Calculated properties

Crystal & Symmetry & System & Method & Remark & Result & measured \\
\hline
YAgTe$_{2}$ & #113 & (100) facet, Te termination above YAg & r2SCAN+rVV10 & - & tensile surface stress averaged over directions 0.9 N/m & - \\
YBiCu2O2S2 & P4mm, #99 & (100) surface, YCuOS termination above BiCuOS, from the bulk band edges & DFT-r2SCAN & - & ionization energy 4.6 eV & - \\
C$_{3}$H$_{8}$Cl$_{5}$N$_{2}$NaO$_{2}$Os & #2 & (001) facet, H termination above C, H, a half-occupied layer of C, a half-occupied layer of H, a half-occupied layer of C, N, N and H & r2SCAN+rVV10 & - & tensile surface stress averaged over directions 0.0 N/m & - \\
rhodium(III) fluoride & #167 & Li$_{i}$, optimal growth conditions for forming the defect & r2SCAN with HSE06 band edges & further charges may be stable & formation energy with Fermi level in mid gap 0.70 eV & - \\
2H-tungsten(IV) selenide & #194 & N$_{i}$ & r2SCAN+rVV10 with HSE06 band edges & - & zero phonon line (electron capture at charge 0) 0.85 eV; relaxation energy (electron capture at charge 0) 0.09 eV; mean phonon energy (electron capture at charge 0) 25 meV; lower bound on the Huang Rhys factor (electron capture at charge 0) 3.5; classical barrier to nonradiative capture (electron capture at charge 0) 1.62 eV; emission peak if radiative (electron capture at charge 0) 0.76 eV & - \\
NaCl-type barium monoselenide & - & (100) facet, BaSe termination above BaSe, from the bulk band edges & r2SCAN+rVV10 & - & ionization energy 4.6 eV & BaSe (cubic, Fm-3m): ionisation energy = 4.7 eV (298 K, photoelectric threshold) \\
MgZnSe$_{2}$ & #8 & (010) facet, MgZnSe$_{2}$ termination above MgZnSe$_{2}$ & r2SCAN+rVV10 & - & outer atoms move out from slab middle (Zn) -0.53 Å; outer atoms move out from slab middle (Mg) -0.36 Å & - \\
Mg2Ga2SeS4 & P-3m1 & Se vacancy & DFT-HSE06 & further charges may be stable & transition level above valence band (+2/+1) 1.20 eV; transition level below conduction band (+2/+1) 0.14 eV; transition level above valence band (+1/0) 1.31 eV; transition level below conduction band (+1/0) 0.03 eV & - \\
C18H12Lu2O14 & P-1 & (110) surface, ending in half a plane of H2O2 over H, half a plane of H2O2 and 2 C & r2SCAN+rVV10 & - & filled surface states above valence top 0.86 eV; tensile surface stress averaged over directions 0.4 N/m & - \\
MoS1.5Te0.5 & P63/mmc & random alloy & r2SCAN+rVV10 & - & mean nearest neighbour distances (Mo–S) 2.41 Å; mean nearest neighbour distances (Mo–Te) 2.71 Å & - \\
CoNiAs$_{4}$ & #10 & (110) facet, 2 As termination above CoNi & DFT-r2SCAN & - & outer atoms move out from slab middle (As) -0.20 Å & - \\
CsHoCdTe$_{3}$ & #63 & v$_{Cd}$, optimal growth conditions for forming the defect & r2SCAN+rVV10 with HSE06 band edges & - & formation energy with Fermi level at valence band top (charge +2) 1.70 eV; formation energy with Fermi level at valence band top (charge 0) 1.28 eV; formation energy with Fermi level at valence band top (charge -1) 1.63 eV; formation energy with Fermi level at valence band top (charge -2) 2.40 eV & - \\
rutile tin(IV) oxide & - & (110) facet, O termination above Sn$_{2}$O$_{2}$, from the bulk band edges & DFT-r2SCAN & - & ionization energy 8.2 eV & SnO2 (P42/mnm): ionisation energy = 8.6 eV \\
yttrium orthoscandate & #73 & Mg$_{Y}$, on the 8e position, fractional coordinates 0, 0.25, 0.04 & r2SCAN with HSE06 band edges & further charges may be stable & emission width at 300 K (electron capture at charge 0) 0.69 eV & - \\
magnesium metaphosphate & #15 & S$_{O}$, 8f lattice site located at 0.08, 0.11, 0.15 & r2SCAN with HSE06 band edges & further charges may be stable & transition level above valence band (+1/0) 0.93 eV; transition level below conduction band (+1/0) 6.81 eV & - \\
4H-SiC & P63mc & N on C's site next to Ti on Si's site & DFT-HSE06 & shallow levels aren't counted & highest stable charge 1 e; lowest stable charge 0 e & - \\